Relaxed structures from a DFT study of Co on Si's site in SiC (F-43m)

They can include metastable forms and reference structures, such as a clean host or a free molecule. Learned potentials proposed many of the starting structures, and made any amorphous part.

A periodic cell (C108CoSi107, charge -2, net moment 3 μB), relaxed in HSE06:
216
Lattice="0 13.0701 0 -13.0701 0 0 0 0 13.0701" pbc="T T T"
Si -8.724 0 0
Si -4.346 0 0
Co 0 0 0
Si -10.901 2.169 0.022
Si -6.535 2.177 0
Si 0 4.346 0
Si -8.709 4.361 0.003
Si -10.893 6.535 0
Si -6.535 6.535 0
Si -2.177 6.535 0
Si -4.361 8.709 0.003
Si 0 8.724 0
Si -6.535 10.893 0
Si -2.17 10.9 0.022
C -7.624 1.09 1.09
C -3.268 1.09 1.09
C -9.784 3.286 1.087
C -5.447 3.269 1.091
C -1.09 3.268 1.09
C -11.98 5.446 1.09
C -3.269 5.447 1.091
C -7.619 5.451 1.09
C -9.801 7.623 1.091
C -5.451 7.619 1.09
C -1.09 7.624 1.09
C -11.98 9.802 1.09
C -7.623 9.801 1.091
C -3.286 9.784 1.088
C -9.802 11.98 1.09
C -5.446 11.98 1.09
C -11.903 1.167 1.167
C -1.168 11.903 1.167
Si -10.901 0.022 2.17
Si -6.535 0 2.177
Si -13.048 2.169 2.169
Si -8.718 2.18 2.179
Si -4.35 2.173 2.173
Si -10.891 4.353 2.179
Si -6.535 4.356 2.178
Si -2.173 4.35 2.173
Si -8.714 6.535 2.178
Si -4.356 6.535 2.178
Si 0 6.535 2.177
Si -10.897 8.72 2.173
Si -6.535 8.714 2.178
Si -2.18 8.717 2.18
Si -8.72 10.897 2.173
Si -4.353 10.89 2.18
Si -0.022 10.9 2.17
Si -2.17 13.048 2.17
C -9.784 1.087 3.286
C -5.447 1.09 3.269
C -1.09 1.09 3.268
C -11.983 3.286 3.286
C -7.622 3.27 3.27
C -3.268 3.268 3.268
C -9.8 5.448 3.27
C -5.446 5.446 3.269
C -1.091 5.447 3.269
C -11.98 7.623 3.269
C -7.624 7.624 3.269
C -3.27 7.621 3.27
C -9.802 9.802 3.268
C -5.449 9.8 3.27
C -1.088 9.784 3.286
C -11.98 11.98 3.268
C -7.623 11.979 3.27
C -3.286 11.982 3.286
Si 0 0 4.346
Si -8.71 0.003 4.361
Si -10.891 2.179 4.352
Si -6.535 2.178 4.356
Si -2.173 2.173 4.35
Si -13.067 4.361 4.361
Si -8.714 4.356 4.356
Si -4.355 4.354 4.355
Si -10.892 6.535 4.356
Si -6.535 6.535 4.356
Si -2.178 6.535 4.356
Si -8.715 8.715 4.355
Si -4.356 8.714 4.356
Si -0.003 8.709 4.361
Si -10.897 10.897 4.35
Si -6.535 10.892 4.356
Si -2.18 10.891 4.353
Si -4.361 13.067 4.361
C -11.98 1.089 5.446
C -3.269 1.091 5.447
C -9.8 3.27 5.448
C -5.446 3.269 5.446
C -1.091 3.269 5.447
C -7.624 5.446 5.447
C -3.269 5.446 5.446
C -9.801 7.624 5.446
C -5.447 7.623 5.447
C -11.98 9.801 5.448
C -7.624 9.801 5.446
C -3.27 9.8 5.449
C -9.801 11.979 5.447
C -1.09 11.98 5.446
C -7.619 1.09 5.451
C -11.98 5.451 5.451
C -1.09 7.619 5.451
C -5.451 11.98 5.451
Si -10.893 0 6.535
Si -6.535 0 6.535
Si -2.177 0 6.535
Si -8.714 2.178 6.535
Si -4.356 2.178 6.535
Si 0 2.177 6.535
Si -10.892 4.356 6.535
Si -6.535 4.356 6.535
Si -2.178 4.356 6.535
Si -8.714 6.535 6.535
Si -4.356 6.535 6.535
Si 0 6.535 6.535
Si -10.892 8.714 6.535
Si -6.535 8.714 6.535
Si -2.178 8.714 6.535
Si -8.714 10.892 6.535
Si -4.356 10.892 6.535
Si 0 10.893 6.535
C -9.801 1.091 7.623
C -5.451 1.09 7.619
C -1.09 1.09 7.624
C -11.98 3.269 7.622
C -7.624 3.269 7.624
C -3.27 3.27 7.622
C -9.801 5.446 7.624
C -5.447 5.446 7.624
C -1.09 5.451 7.619
C -11.98 7.619 7.619
C -7.624 7.623 7.624
C -3.269 7.624 7.624
C -9.8 9.8 7.622
C -5.446 9.801 7.624
C -1.091 9.801 7.623
C -11.98 11.98 7.624
C -7.619 11.98 7.619
C -3.269 11.979 7.623
Si -4.361 0.003 8.709
Si 0 0 8.724
Si -10.897 2.173 8.72
Si -6.535 2.178 8.714
Si -2.179 2.179 8.717
Si -8.715 4.355 8.715
Si -4.356 4.356 8.714
Si -0.003 4.361 8.709
Si -10.892 6.535 8.714
Si -6.535 6.535 8.714
Si -2.178 6.535 8.714
Si -13.067 8.709 8.709
Si -8.714 8.714 8.714
Si -4.355 8.715 8.715
Si -10.891 10.891 8.717
Si -6.535 10.892 8.714
Si -2.173 10.897 8.72
Si -8.709 13.067 8.709
C -11.98 1.09 9.802
C -7.623 1.091 9.801
C -3.286 1.087 9.784
C -9.802 3.268 9.802
C -5.448 3.27 9.8
C -1.087 3.286 9.784
C -11.979 5.447 9.801
C -7.624 5.446 9.801
C -3.27 5.448 9.8
C -9.8 7.622 9.8
C -5.446 7.624 9.801
C -1.091 7.623 9.801
C -11.983 9.784 9.784
C -7.622 9.8 9.8
C -3.268 9.802 9.802
C -9.784 11.983 9.784
C -5.447 11.979 9.801
C -1.09 11.98 9.802
Si -6.535 0 10.893
Si -2.169 0.022 10.901
Si -8.72 2.173 10.897
Si -4.352 2.179 10.891
Si -0.022 2.169 10.901
Si -10.897 4.35 10.897
Si -6.535 4.356 10.892
Si -2.179 4.353 10.891
Si -8.714 6.535 10.892
Si -4.356 6.535 10.892
Si 0 6.535 10.893
Si -10.891 8.717 10.891
Si -6.535 8.714 10.892
Si -2.173 8.72 10.897
Si -13.048 10.9 10.901
Si -8.718 10.891 10.891
Si -4.35 10.897 10.897
Si -10.901 13.048 10.901
C -1.167 1.167 11.903
C -11.903 11.903 11.903
C -9.802 1.09 11.98
C -5.446 1.09 11.981
C -11.98 3.268 11.98
C -7.623 3.269 11.98
C -3.286 3.286 11.983
C -9.801 5.447 11.979
C -1.09 5.446 11.98
C -5.451 5.451 11.98
C -11.981 7.624 11.981
C -7.619 7.619 11.98
C -3.27 7.623 11.98
C -9.784 9.784 11.983
C -5.448 9.801 11.98
C -1.09 9.802 11.98
C -7.624 11.98 11.98
C -3.268 11.98 11.98
Si -2.169 2.17 13.048
Si -10.901 10.901 13.048
Si -4.361 4.361 13.067
Si -8.71 8.709 13.067

A periodic cell (C108CoSi107, charge -1, net moment 4 μB), relaxed in HSE06:
216
Lattice="0 13.0701 0 -13.0701 0 0 0 0 13.0701" pbc="T T T"
Si -8.72 0 0
Si -4.35 0 0
Co 0 0 0
Si -10.9 2.17 0.011
Si -6.535 2.177 0
Si -8.712 4.358 0.002
Si 0 4.35 0
Si -10.893 6.535 0
Si -6.535 6.535 0
Si -2.177 6.535 0
Si -4.358 8.712 0.002
Si 0 8.72 0
Si -6.535 10.893 0
Si -2.17 10.9 0.011
C -7.625 1.089 1.089
C -3.267 1.089 1.09
C -9.795 3.276 1.089
C -5.447 3.268 1.09
C -1.089 3.267 1.09
C -11.981 5.445 1.089
C -7.622 5.448 1.089
C -3.268 5.446 1.09
C -9.802 7.624 1.09
C -5.448 7.622 1.089
C -1.089 7.625 1.089
C -11.981 9.803 1.09
C -7.624 9.802 1.09
C -3.276 9.794 1.089
C -9.804 11.981 1.09
C -5.445 11.981 1.089
C -11.928 1.142 1.16
C -1.142 11.928 1.16
Si -10.892 0.009 2.183
Si -6.535 0 2.178
Si -13.061 2.178 2.183
Si -8.716 2.178 2.18
Si -4.353 2.176 2.176
Si -10.892 4.354 2.18
Si -6.535 4.356 2.178
Si -2.176 4.353 2.176
Si -8.714 6.535 2.178
Si -4.357 6.535 2.178
Si 0 6.535 2.178
Si -10.894 8.717 2.176
Si -6.535 8.714 2.178
Si -2.178 8.715 2.18
Si -8.717 10.894 2.176
Si -4.355 10.892 2.18
Si -0.009 10.892 2.183
Si -2.178 13.061 2.183
C -9.789 1.088 3.283
C -5.447 1.09 3.268
C -1.092 1.091 3.273
C -11.982 3.281 3.283
C -7.623 3.269 3.269
C -3.268 3.268 3.268
C -9.801 5.447 3.269
C -5.446 5.446 3.268
C -1.09 5.447 3.268
C -11.98 7.623 3.268
C -7.624 7.624 3.268
C -3.269 7.623 3.269
C -9.802 9.802 3.268
C -5.447 9.801 3.269
C -1.088 9.789 3.283
C -11.979 11.978 3.273
C -7.623 11.98 3.268
C -3.281 11.982 3.283
Si -8.709 0.001 4.361
Si -4.361 -0.001 4.361
Si 0 0 4.354
Si -10.89 2.18 4.357
Si -6.535 2.179 4.356
Si -2.177 2.177 4.357
Si -8.713 4.357 4.356
Si -4.356 4.356 4.356
Si 0.001 4.361 4.361
Si -10.891 6.535 4.356
Si -6.535 6.535 4.356
Si -2.179 6.535 4.356
Si -8.714 8.714 4.356
Si -4.357 8.713 4.356
Si -0.001 8.709 4.361
Si -10.893 10.893 4.357
Si -6.535 10.891 4.356
Si -2.18 10.89 4.357
C -11.98 1.09 5.447
C -7.62 1.09 5.449
C -3.27 1.091 5.448
C -9.8 3.27 5.448
C -5.446 3.269 5.446
C -1.091 3.27 5.448
C -11.98 5.45 5.449
C -7.624 5.446 5.446
C -3.269 5.446 5.446
C -9.801 7.624 5.446
C -5.447 7.624 5.446
C -1.09 7.62 5.449
C -11.979 9.8 5.448
C -7.624 9.801 5.446
C -3.27 9.8 5.448
C -9.8 11.979 5.448
C -5.45 11.98 5.449
C -1.09 11.98 5.447
Si -10.891 0 6.535
Si -6.535 0 6.535
Si -2.179 0 6.535
Si -8.712 2.179 6.535
Si -4.358 2.179 6.535
Si 0 2.179 6.535
Si -10.891 4.358 6.535
Si -6.535 4.357 6.535
Si -2.179 4.358 6.536
Si -8.713 6.535 6.535
Si -4.357 6.535 6.535
Si 0 6.535 6.535
Si -10.891 8.712 6.536
Si -6.535 8.713 6.535
Si -2.179 8.712 6.535
Si -8.712 10.891 6.535
Si -4.358 10.891 6.535
Si 0 10.891 6.535
C -9.8 1.091 7.622
C -5.45 1.09 7.621
C -1.09 1.09 7.623
C -11.979 3.27 7.622
C -7.624 3.269 7.624
C -3.27 3.27 7.623
C -9.801 5.446 7.624
C -5.447 5.446 7.624
C -1.09 5.45 7.621
C -11.98 7.62 7.621
C -7.624 7.624 7.624
C -3.269 7.624 7.624
C -9.8 9.8 7.623
C -5.446 9.801 7.624
C -1.091 9.8 7.622
C -11.98 11.98 7.623
C -7.62 11.98 7.621
C -3.27 11.979 7.622
Si -8.709 -0.001 8.709
Si -4.361 0.001 8.709
Si 0 0 8.717
Si -10.893 2.177 8.714
Si -6.535 2.179 8.714
Si -2.18 2.18 8.714
Si -8.714 4.356 8.715
Si -4.357 4.357 8.714
Si -0.001 4.361 8.709
Si -10.891 6.535 8.714
Si -6.535 6.535 8.714
Si -2.179 6.535 8.714
Si -8.713 8.713 8.714
Si -4.356 8.714 8.715
Si 0.001 8.709 8.709
Si -10.89 10.89 8.714
Si -6.535 10.891 8.714
Si -2.177 10.893 8.714
C -11.979 1.091 9.797
C -7.623 1.09 9.802
C -3.281 1.088 9.788
C -9.802 3.268 9.802
C -5.447 3.269 9.802
C -1.088 3.281 9.787
C -11.98 5.447 9.802
C -7.624 5.446 9.802
C -3.269 5.447 9.802
C -9.801 7.623 9.802
C -5.446 7.624 9.802
C -1.09 7.623 9.802
C -11.982 9.789 9.787
C -7.623 9.801 9.802
C -3.268 9.802 9.802
C -9.789 11.982 9.788
C -5.447 11.98 9.802
C -1.092 11.978 9.797
Si -6.535 0 10.892
Si -2.178 0.009 10.888
Si -8.717 2.176 10.895
Si -4.355 2.178 10.89
Si -0.009 2.178 10.888
Si -10.894 4.353 10.895
Si -6.535 4.356 10.892
Si -2.178 4.354 10.89
Si -8.714 6.535 10.892
Si -4.357 6.535 10.892
Si 0 6.535 10.892
Si -10.892 8.715 10.89
Si -6.535 8.714 10.892
Si -2.176 8.717 10.895
Si -13.061 10.892 10.888
Si -8.716 10.892 10.89
Si -4.353 10.894 10.895
Si -10.892 13.061 10.888
C -1.142 1.142 11.91
C -11.928 11.928 11.91
C -9.804 1.089 11.98
C -5.445 1.089 11.981
C -11.981 3.267 11.98
C -7.624 3.268 11.98
C -3.276 3.276 11.981
C -9.802 5.446 11.98
C -5.448 5.448 11.981
C -1.089 5.445 11.981
C -11.981 7.625 11.981
C -7.622 7.622 11.981
C -3.268 7.624 11.98
C -9.795 9.794 11.981
C -5.447 9.802 11.98
C -1.089 9.803 11.98
C -7.625 11.981 11.981
C -3.267 11.981 11.98
Si -2.17 2.17 13.059
Si -4.358 4.358 13.069
Si -8.712 8.712 13.069
Si -10.9 10.9 13.059

A periodic cell (C108CoSi107, net moment 1 μB), relaxed in HSE06:
216
Lattice="0 13.0701 0 -13.0701 0 0 0 0 13.0701" pbc="T T T"
Si -4.353 -0.001 0.001
Si -6.533 2.179 -0.001
Si -2.17 2.176 0.013
Si -4.355 4.356 0.001
Si -10.891 6.537 -0.001
Si -6.536 6.535 0
Si -2.178 6.536 0
Si -8.715 8.716 0.002
Si -4.362 8.709 0.002
Si -0.001 8.715 0.002
Si -10.897 10.897 0.016
Si -6.534 10.892 0
Si -2.182 10.885 0.015
Co -0.026 13.05 0.02
C -11.954 1.12 1.08
C -7.624 1.089 1.088
C -3.264 1.085 1.092
C -9.798 3.273 1.084
C -5.444 3.267 1.089
C -1.09 3.274 1.09
C -11.98 5.447 1.088
C -7.623 5.446 1.088
C -3.268 5.447 1.089
C -9.803 7.625 1.089
C -5.45 7.62 1.09
C -1.09 7.624 1.09
C -11.985 9.801 1.094
C -7.624 9.803 1.089
C -3.281 9.789 1.093
C -1.134 11.925 1.145
C -9.799 11.98 1.09
C -5.445 11.98 1.09
Si -6.534 0 2.178
Si -8.715 2.179 2.173
Si -4.355 2.176 2.178
Si -0.016 2.176 2.174
Si -10.891 4.356 2.174
Si -6.535 4.356 2.177
Si -2.18 4.36 2.18
Si -8.714 6.535 2.178
Si -4.359 6.534 2.179
Si 0 6.536 2.178
Si -10.893 8.713 2.18
Si -6.536 8.712 2.179
Si -2.182 8.711 2.183
Si -8.711 10.89 2.18
Si -4.359 10.888 2.182
Si -0.014 10.882 2.188
Si -10.897 13.054 2.173
Si -2.182 13.055 2.185
C -9.807 1.089 3.261
C -5.446 1.089 3.268
C -1.093 1.086 3.268
C -11.981 3.264 3.262
C -7.625 3.266 3.265
C -3.267 3.267 3.267
C -9.803 5.445 3.266
C -5.447 5.444 3.268
C -1.09 5.447 3.268
C -11.981 7.623 3.269
C -7.626 7.623 3.268
C -3.271 7.62 3.27
C -9.803 9.803 3.267
C -5.45 9.8 3.27
C -1.092 9.786 3.284
C -11.985 11.976 3.269
C -7.624 11.981 3.267
C -3.281 11.978 3.281
Si -10.894 2.177 4.354
Si -6.535 2.178 4.355
Si -2.179 2.177 4.357
Si -8.713 4.356 4.354
Si -4.357 4.356 4.357
Si -0.002 4.356 4.355
Si -10.891 6.535 4.355
Si -6.536 6.534 4.357
Si -2.18 6.534 4.359
Si -8.714 8.713 4.357
Si -4.359 8.712 4.358
Si -0.002 8.707 4.363
Si -10.893 10.89 4.357
Si -6.536 10.891 4.358
Si -2.182 10.887 4.359
Si -8.715 13.068 4.354
Si -4.362 13.068 4.361
Si -0.001 13.069 4.355
C -11.981 1.089 5.444
C -7.625 1.089 5.443
C -3.269 1.089 5.447
C -9.803 3.267 5.442
C -5.446 3.267 5.445
C -1.09 3.267 5.445
C -11.981 5.445 5.444
C -7.625 5.445 5.445
C -3.268 5.444 5.447
C -9.803 7.624 5.446
C -5.448 7.623 5.447
C -11.981 9.801 5.447
C -7.626 9.802 5.447
C -3.271 9.8 5.45
C -9.803 11.981 5.445
C -5.45 11.98 5.45
C -1.09 11.98 5.446
C -1.09 7.619 5.451
Si -10.891 0.001 6.533
Si -6.536 0 6.535
Si -2.178 0 6.534
Si -8.712 2.18 6.531
Si -4.356 2.178 6.535
Si 0.001 2.179 6.533
Si -10.89 4.358 6.531
Si -6.534 4.357 6.534
Si -2.178 4.357 6.535
Si -8.713 6.536 6.534
Si -4.357 6.534 6.536
Si 0 6.535 6.535
Si -10.891 8.715 6.535
Si -6.536 8.713 6.536
Si -2.18 8.711 6.536
Si -8.714 10.893 6.535
Si -4.359 10.891 6.536
Si 0 10.892 6.534
C -9.799 1.091 7.619
C -5.444 1.09 7.625
C -1.088 1.09 7.623
C -11.979 3.271 7.619
C -7.622 3.268 7.622
C -3.266 3.267 7.625
C -9.802 5.448 7.622
C -5.445 5.446 7.625
C -1.089 5.448 7.623
C -11.981 7.627 7.625
C -7.625 7.625 7.625
C -3.268 7.623 7.626
C -9.803 9.804 7.625
C -5.447 9.802 7.626
C -1.09 9.802 7.623
C -11.98 11.982 7.623
C -7.623 11.982 7.624
C -3.268 11.981 7.623
Si -13.067 0.003 8.711
Si -8.709 0.004 8.709
Si -10.886 2.184 8.704
Si -6.532 2.18 8.712
Si -2.174 2.18 8.714
Si -13.067 4.362 8.708
Si -8.71 4.36 8.71
Si -4.355 4.357 8.713
Si -10.89 6.539 8.712
Si -6.534 6.536 8.713
Si -2.178 6.535 8.713
Si -8.713 8.716 8.714
Si -4.357 8.713 8.714
Si -0.002 8.715 8.714
Si -10.891 10.896 8.714
Si -6.535 10.893 8.714
Si -2.18 10.89 8.71
Si -4.355 13.069 8.714
C -11.974 1.098 9.79
C -7.62 1.091 9.8
C -3.262 1.09 9.806
C -9.799 3.272 9.798
C -5.442 3.267 9.803
C -1.084 3.276 9.794
C -7.622 5.448 9.802
C -3.266 5.445 9.803
C -11.979 5.451 9.799
C -9.803 7.628 9.803
C -5.446 7.625 9.803
C -1.09 7.625 9.803
C -11.981 9.808 9.806
C -7.625 9.805 9.804
C -3.267 9.803 9.803
C -9.798 11.986 9.797
C -5.444 11.981 9.804
C -1.09 11.98 9.796
Si -10.884 0.021 10.881
Si -6.533 0.001 10.891
Si -13.051 2.192 10.878
Si -8.706 2.184 10.886
Si -4.353 2.177 10.893
Si -10.886 4.366 10.886
Si -6.532 4.358 10.89
Si -2.174 4.357 10.89
Si -8.712 6.539 10.89
Si -4.356 6.535 10.892
Si 0.001 6.537 10.891
Si -10.894 8.716 10.894
Si -6.535 8.715 10.892
Si -2.18 8.713 10.893
Si -8.715 10.897 10.891
Si -4.355 10.892 10.894
Si -0.017 10.896 10.894
Si -2.17 13.057 10.895
C -1.075 1.124 11.946
C -9.793 1.097 11.973
C -5.443 1.089 11.981
C -11.974 3.281 11.972
C -7.62 3.27 11.979
C -3.262 3.264 11.981
C -5.444 5.445 11.981
C -1.088 5.447 11.98
C -9.799 5.451 11.979
C -11.981 7.626 11.981
C -7.625 7.627 11.981
C -3.269 7.623 11.981
C -9.807 9.809 11.981
C -5.446 9.802 11.981
C -1.093 9.802 11.984
C -11.954 11.989 11.951
C -7.624 11.982 11.981
C -3.264 11.978 11.985
Si -10.884 2.189 13.049
Si -8.713 0.003 13.067
Si -13.067 4.359 13.067
Si -8.709 4.361 13.066

A periodic cell (C108CoSi107, charge +1), relaxed in HSE06:
216
Lattice="0 13.0701 0 -13.0701 0 0 0 0 13.0701" pbc="T T T"
Si -8.708 0 0
Si -4.362 0 0
Co 0 0 0
Si -6.535 2.179 0
Si -2.185 2.185 0.027
Si -4.357 4.357 0.004
Si 0 4.362 0
Si -10.891 6.535 0
Si -6.535 6.535 0
Si -2.179 6.535 0
Si -8.713 8.713 0.004
Si 0 8.708 0
Si -10.885 10.885 0.027
Si -6.535 10.891 0
C -11.991 1.079 1.079
C -7.625 1.089 1.089
C -3.274 1.092 1.092
C -9.809 3.261 1.088
C -5.447 3.268 1.09
C -1.092 3.274 1.092
C -11.981 5.446 1.089
C -7.626 5.444 1.089
C -3.268 5.447 1.09
C -9.802 7.623 1.09
C -5.444 7.626 1.089
C -1.089 7.624 1.089
C -11.978 9.796 1.092
C -7.623 9.802 1.09
C -3.261 9.809 1.088
C -9.796 11.978 1.092
C -5.446 11.981 1.089
C -1.079 11.991 1.079
Si -6.535 0 2.179
Si -2.185 0.027 2.185
Si -8.713 2.176 2.177
Si -4.365 2.184 2.184
Si -0.027 2.185 2.185
Si -10.894 4.357 2.177
Si -6.537 4.357 2.179
Si -2.184 4.365 2.184
Si -8.713 6.534 2.179
Si -4.358 6.536 2.179
Si 0 6.535 2.179
Si -10.887 8.705 2.184
Si -6.534 8.713 2.179
Si -2.177 8.713 2.177
Si -13.043 10.885 2.185
Si -8.706 10.886 2.184
Si -4.357 10.894 2.177
Si -10.885 13.043 2.185
C -9.809 1.088 3.261
C -5.447 1.089 3.268
C -1.092 1.092 3.274
C -11.982 3.261 3.261
C -7.627 3.266 3.266
C -3.268 3.268 3.268
C -9.804 5.443 3.266
C -5.446 5.446 3.267
C -1.09 5.447 3.268
C -11.981 7.623 3.268
C -7.624 7.624 3.267
C -3.266 7.627 3.266
C -9.802 9.802 3.268
C -5.443 9.804 3.266
C -1.088 9.809 3.261
C -11.978 11.978 3.274
C -7.623 11.981 3.268
C -3.261 11.982 3.261
Si -4.357 0.004 4.357
Si 0 0 4.362
Si -10.894 2.176 4.357
Si -6.537 2.179 4.358
Si -2.184 2.184 4.365
Si -8.714 4.356 4.356
Si -4.359 4.359 4.359
Si -0.004 4.357 4.357
Si -10.891 6.534 4.358
Si -6.535 6.535 4.357
Si -2.179 6.536 4.358
Si -13.066 8.713 4.357
Si -8.712 8.711 4.359
Si -4.356 8.714 4.356
Si -10.887 10.886 4.365
Si -6.534 10.891 4.358
Si -2.177 10.894 4.357
Si -8.713 13.066 4.357
C -11.981 1.089 5.446
C -7.626 1.089 5.444
C -3.268 1.089 5.447
C -9.804 3.266 5.443
C -5.446 3.267 5.446
C -1.09 3.268 5.447
C -11.981 5.444 5.444
C -7.625 5.445 5.445
C -3.267 5.446 5.446
C -9.803 7.624 5.446
C -5.445 7.625 5.445
C -1.089 7.626 5.444
C -11.981 9.802 5.447
C -7.624 9.803 5.446
C -3.266 9.804 5.443
C -9.802 11.981 5.447
C -5.444 11.981 5.444
C -1.089 11.981 5.446
Si -10.891 0 6.535
Si -6.535 0 6.535
Si -2.179 0 6.535
Si -8.713 2.179 6.534
Si -4.358 2.179 6.537
Si 0 2.179 6.535
Si -10.891 4.357 6.534
Si -6.535 4.357 6.535
Si -2.179 4.357 6.537
Si -8.713 6.535 6.535
Si -4.357 6.535 6.535
Si 0 6.535 6.535
Si -10.891 8.713 6.537
Si -6.535 8.713 6.535
Si -2.179 8.713 6.534
Si -8.713 10.891 6.537
Si -4.358 10.891 6.534
Si 0 10.891 6.535
C -9.802 1.089 7.623
C -5.444 1.089 7.626
C -1.089 1.089 7.625
C -11.981 3.268 7.623
C -7.624 3.267 7.624
C -3.266 3.266 7.627
C -9.803 5.446 7.624
C -5.445 5.445 7.625
C -1.089 5.444 7.626
C -11.981 7.626 7.626
C -7.625 7.625 7.625
C -3.267 7.624 7.624
C -9.804 9.804 7.627
C -5.446 9.803 7.624
C -1.09 9.802 7.623
C -11.981 11.981 7.625
C -7.626 11.981 7.626
C -3.268 11.981 7.623
Si -8.713 0.004 8.713
Si 0 0 8.708
Si -10.887 2.184 8.706
Si -6.534 2.179 8.713
Si -2.177 2.176 8.713
Si -13.066 4.357 8.713
Si -8.712 4.359 8.712
Si -4.356 4.356 8.714
Si -10.891 6.536 8.713
Si -6.535 6.535 8.713
Si -2.179 6.534 8.713
Si -8.714 8.714 8.714
Si -4.359 8.711 8.712
Si -0.004 8.713 8.713
Si -10.894 10.893 8.713
Si -6.537 10.891 8.713
Si -2.184 10.886 8.706
Si -4.357 13.066 8.713
C -11.978 1.092 9.796
C -7.623 1.089 9.802
C -3.261 1.088 9.809
C -9.802 3.268 9.802
C -5.443 3.266 9.804
C -1.088 3.261 9.809
C -11.981 5.447 9.802
C -7.624 5.446 9.803
C -3.266 5.443 9.804
C -9.804 7.627 9.804
C -5.446 7.624 9.803
C -1.09 7.623 9.802
C -11.982 9.809 9.809
C -7.627 9.804 9.804
C -3.268 9.802 9.802
C -9.809 11.982 9.809
C -5.447 11.981 9.802
C -1.092 11.978 9.796
Si -10.885 0.027 10.885
Si -6.535 0 10.891
Si -13.043 2.185 10.885
Si -8.706 2.184 10.887
Si -4.357 2.176 10.894
Si -10.887 4.365 10.887
Si -6.534 4.357 10.891
Si -2.177 4.357 10.894
Si -8.713 6.536 10.891
Si -4.358 6.534 10.891
Si 0 6.535 10.891
Si -10.894 8.713 10.894
Si -6.537 8.713 10.891
Si -2.184 8.705 10.887
Si -8.713 10.894 10.894
Si -4.365 10.886 10.887
Si -0.027 10.885 10.885
Si -2.185 13.043 10.885
C -9.796 1.092 11.978
C -5.446 1.089 11.981
C -1.079 1.079 11.991
C -11.978 3.274 11.978
C -7.623 3.268 11.981
C -3.261 3.261 11.982
C -9.802 5.447 11.981
C -5.444 5.444 11.981
C -1.089 5.446 11.981
C -11.981 7.624 11.981
C -7.626 7.626 11.981
C -3.268 7.623 11.981
C -9.809 9.809 11.982
C -5.447 9.802 11.981
C -1.092 9.796 11.978
C -11.991 11.991 11.991
C -7.625 11.981 11.981
C -3.274 11.978 11.978
Si -10.885 2.185 13.043
Si -2.185 10.885 13.043
Si -8.713 4.357 13.066
Si -4.357 8.713 13.066
